| Compound | Symmetry | Method | Result |
|---|---|---|---|
| CuAlIBr$_3$ | P1 | r²SCAN+rVV10 | mean Bader charge (Cu) 0.50 e; mean Bader charge (Al) 2.31 e; mean Bader charge (I) -0.62 e; mean Bader charge (Br) -0.73 e |
| ZnGaAl$_3$ | P2$_1$/m | r²SCAN | mean Bader charge (Zn) -0.63 e; mean Bader charge (Ga) -0.59 e; mean Bader charge (Al) 0.41 e |